With HSE06, we obtain for monoclinic TlV₄O₈ (Cm) a calculated direct band gap of 1.45 eV and a calculated band gap with SOC of 1.42 eV.
Calculations on trigonal Cs₂KBi₂Cl₉ (P321) with r2SCAN+rVV10 yield a calculated direct band gap of 3.62 eV and a calculated band gap with SOC of 2.51 eV.
With HSE06, we obtain for monoclinic Y₂NiGeO₆ (P2₁/c) a calculated direct band gap of 5.00 eV.
With r2SCAN+U, we obtain for tetragonal K₂MgCrF₆ (I4/mmm) a calculated direct band gap of 2.24 eV.